monoclinic HgTe<sub>6</sub> [C2, monoclinic] was studied in HSE06, where its computed band gap equals 1.13 eV. Within HSE06, orthorhombic NaCuO [Cmme, orthorhombic] is found to have a computed band gap of 2.42 eV.